Calculated properties

Calculations on H4CoO2BrCl (Cm) (spins alternating (110) planes) with PBE yield a magnetization M of 0.00 μ_B/atom.
With PBE, we obtain for Cd2Cu3Co3N2 (P-4m2, No. 115) ((001) biaxial strain, ε = +0.8%) a lattice constant a of 3.929 Å, a c-axis lattice parameter of 7.795 Å, a D_calc of 8.559 g cm⁻³, a ⟨dNN⟩ of 2.105 Å, a minimum distance from Co to its nearest neighbors of 1.888 Å and a longest center-to-vertex distance in the Co coordination polyhedron of 1.965 Å.
With LAK, we obtain for lithium metagallate (P4/mmm, No. 123) (-1.6% [001] uniaxial strain) an E(ε) − E(0) of 5.023 meV atom⁻¹ and an applied uniaxial stress (σ > 0 for tension) of -7.806 GPa.
With PBE, we obtain for AgTi2 (P6_3/mmc, No. 194) an average volume per atom of 17.6 A^3/atom.